First-principles data

## Ni2CoV [P4/mmm, no. 123]
BEEF-vdW results
remark: doubtful: it includes the strain energy of another functional's geometry
energy of mixing from VCo3 and VNi3 in the Pm-3m structure: -27.66 meV/atom